First-principles data

DFT (r2SCAN) predicts that Nb3Hf2C5 (No. 166) has a ΔEf of -0.92 eV atom⁻¹.
r²SCAN+D3(BJ) predicts that Na4SSe (P4/mmm) (-1% biaxial strain in the (001) plane) has an E_strain of 1.089 meV per atom and a mean in-plane normal stress in the tension-positive convention of -0.625 GPa.